wurtzite gallium nitride, Vac_Ga–H_i pair, charge -1, spin 1/2, about C1 symmetry, nucleus: Ga with 4 N at 1.93 to 1.95 Å, 1.93 Å from the atom with the most spin by PBEsol on HSE06 geometries (remark: the isotropic part lacks core polarization) → Fermi contact term for ⁶⁹Ga -77.9 MHz, dipolar hyperfine coupling T(⁶⁹Ga) (A∥ = A_iso + 2T) 0.69 MHz